{"formula": "rutile TiO₂", "sg": "P4₂/mnm", "case": "point defect F_O, charge +1, atom: Ti with 5 O at 1.84 to 1.94 Å and 1 F at 2.11 Å, 2.1 Å from the defect", "xc": "PBEsol ΔSCF on r2SCAN geometries", "remark": "such values missed their lab check, which had only other elements", "Ti 2p core-level shift (CLS) referenced to the ideal bulk crystal [eV]": -0.05}
{"formula": "tetragonal P42/nmc ZrO₂", "case": "stress-free", "xc": "r²SCAN", "remark": "the same calculation in r2SCAN+rVV10 missed its lab check", "direction-averaged clamped-strain static permittivity": 56.8, "smallest principal static relative permittivity, strain-clamped": 18.0, "ε_2^S (static, ε_1^S ≤ ε_2^S ≤ ε_3^S, principal values)": 75.4, "highest principal component of the static clamped-strain permittivity": 76.9}
{"formula": "native molybdenum oxide, modeled as amorphous MoO₃ with 4.1 OH groups per nm², compared with amorphous SiO₂ with 4.1 OH groups per nm²", "case": "initial uptake of dichlorobis(cyclopentadienyl)hafnium with no inhibitor, precursor at 10 Pa", "xc": "transition-state theory on optB88-vdW//r2SCAN+rVV10 (no better than guessing on published processes)", "remark": "r2SCAN+rVV10 missed its lab check on sticking probabilities; first steps on ideal surfaces, not a film's selectivity; one patch of a glass that a learned potential made; the limits are for a further step that takes 1 s or no time; the reference surface relaxed to a lower form; the slab has a lower form; this approach missed its lab check on selectivity; uptake on SiO2 may be too low; uptake on oxidised Mo is rough", "lower bound on log10 of the oxidized Mo:SiO₂ uptake-rate ratio at 150 °C": 0.0, "upper bound on log10(r_ox-Mo/r_SiO₂) at 150 °C": 1.1}
{"formula": "one added water molecule (whole or as two hydroxyls) in amorphous In-Ga-Zn oxide (In:Ga:Zn = 4:2:3)", "case": "at a site beside a void where it rests at charge 0 as two hydroxyls, with O bonded to Zn at 2.00 Å, In at 2.28 Å, In at 2.30 Å, and O bonded to Ga at 1.92 Å, In at 2.25 Å, Fermi level at the conduction band minimum, against water vapour", "xc": "DD-PBE0", "remark": "a learned potential made the glass; not checked against measurements, and a related check on crystals missed; without dispersion; one site in one model", "E^f (q = 0) [eV]": -1.41}